formula & space group & theory & calculated VBM–CBM gap [eV] \\
\hline
Ge$_3$LiNa$_2$S$_4$Se$_2$ & P$\bar{1}$ & HSE06 & 2.67 \\
Cd2PoSe & I-42d & HSE06 & 0.61 \\
MoO$_{12}$Sc$_6$ & R$\bar{3}$ & HSE06 & 3.96 \\
AsH$_5$IrSr$_3$ & P$\bar{6}$ & G0W0 with spin-orbit coupling & 2.09 \\